Simulation summary

In-Ga-Zn oxide (amorphous, 3:1:2 metal atomic ratio), O atom (bonded to 2 In and 1 Ga; 2.46 Å from the defect) at an O vacancy holding two H (charge 0; as two H on metals; the missing O was bonded to 4 In; nearest metals In at 1.9 Å, In at 2.2 Å, In at 2.4 Å, In at 2.4 Å and Ga at 3.4 Å) by HSE06 on r2SCAN geometries (remark: such values missed their lab check; a learned potential made the glass) -> ¹⁷O QCC (C_Q) 4.30 MHz